Formula	Symmetry	Functional	Result
SrAgBeF5	Cmcm	r²SCAN	principal EFG component Vzz at the Ag site -13.6 ×10²¹ V/m²; quadrupole asymmetry parameter for silver 0.65; principal EFG component Vzz at the Sr site 1.13 ×10²¹ V/m²; quadrupole asymmetry parameter for strontium 0.66; magnitude of the Sr quadrupole coupling constant 8.35 MHz; max. NQR freq. (Sr) 1.34 MHz
MgPd2Zn2	C2/m	r²SCAN	⟨q_Bader⟩(Mg) 1.59 e; ⟨q_Bader⟩(Pd) -0.94 e; ⟨q_Bader⟩(Zn) 0.14 e
C20H15N3O	P-1	HSE06	computed band gap Eg 3.74 eV
Ba3Ir2Zn	P2_1/c	r²SCAN	average volume of barium atoms by Bader partitioning 30.8 Å^3; average volume of iridium atoms by Bader partitioning 34.4 Å^3; average volume of zinc atoms by Bader partitioning 27.1 Å^3
LiTlMnBr6	P312	HSE06	computed band gap Eg 1.05 eV
Na2Mg(H2P2O7)2·4H2O	P2_1/m	r2SCAN+rVV10	⟨q_Bader⟩(Na) 0.90 e; ⟨q_Bader⟩(Mg) 1.78 e; ⟨q_Bader⟩(H) 0.64 e; ⟨q_Bader⟩(P) 3.87 e; ⟨q_Bader⟩(O) -1.49 e
Ba2Al3	C2/c	r²SCAN	enthalpy of formation -0.24 eV/atom
Na3CePu2S6	C2/m	r²SCAN	ΔE_hull 0.0 meV atom⁻¹; cohesive energy per atom 4.61 eV/atom; mass per unit volume 5.08 g cm⁻³; heat of formation with spin-orbit effects included -1.978 eV/atom
CaYAu2	P4/mmm	r²SCAN	density of states at the Fermi level 0.63 per eV per atom
(NH4)2C2O4·H2O	P2_12_12	HSE06	computed minimum direct band gap 5.08 eV; computed energy gap including spin-orbit interaction 5.08 eV
Li2CdFeCl6	P1	r2SCAN+U	volume 20.7 A^3/atom
LaYSb	I4/mmm	r2SCAN+rVV10	ħω_p (intraband, unscreened) 3.48 eV; minimum Drude plasma frequency over polarization directions 2.00 eV; energy of the lowest plasmon mode 13.03 eV; solar absorptivity of the opaque material 49 %; visible transmittance T_vis at a film thickness of 10 nm 36 %; energy width ΔE of the hyperbolic window 0.00 eV
ScRhSi	Pnma	r²SCAN	B0 159 GPa
BaAgBi	P63/mmc	r2SCAN+rVV10	elastic stiffness C11 95.4 GPa; elastic stiffness C12 34.0 GPa; elastic stiffness C13 21.0 GPa; elastic stiffness C33 48.4 GPa; elastic stiffness C44 24.5 GPa
Sr2Ni3PdAs4	P-4m2	r²SCAN	L* 74; a* coordinate in CIELAB color space 3; b* value 24; CIELAB chroma C* 24
La6GaAl	I4/mmm	r²SCAN	La–Al nearest-neighbor distance 3.27 Å; La–Ga nearest-neighbor distance 3.27 Å; NN La–La separation 3.49 Å